Computed values

| crystal | system | theory | remark | reaction energy (from the separated reactants to the adsorbed products) [eV] | reaction energy (from the separated reactants to the separated products) [eV] | desorption energy of the gaseous product [eV] |
|---|---|---|---|---|---|---|
| amorphous TiO$_2$ with 4.1 OH per 100 Å² of surface | reaction OH* + EtOH → OEt* + H2O (EtOH = ethanol), supercell area of 1.46 nm² | r2SCAN+rVV10 | not checked against measurements; one patch of a glass that a learned potential made | -0.65 | 0.13 | 0.78 |